Calculated properties

r2SCAN+rVV10 predicts that Y₂HTe₂ in P6̄m2 has a volume per atom of 23.3 Å3/atom.
DFT (r2SCAN) gives Mo₂MgBaO₈ in P3̄m1 a volume per atom of 16.8 Å3/atom.
DFT (r2SCAN) gives Tl2Ag2SiSe4 in Ibam a volume per atom of 26.6 Å3/atom.
DFT (r2SCAN) gives W₂TbNaO₈ in P2 a volume per atom of 12.5 Å3/atom.